Simulation summary

Task: estimate the HISS result for hydrogen interstitial in low-density a-InGaZnO₄ with a density of 5.24 g cm⁻³ (N = 168 atoms, sample 2) (remark: a learned potential made the glass; the activation energy is too high, to judge by measurements).
Answer: long-range migration barrier from the deepest site (charge +1) 1.22 eV